Computed values

Task: estimate the PBE result for cubic Ni4N (space group P-43m).
Answer: ΔE_f 0.2 eV atom⁻¹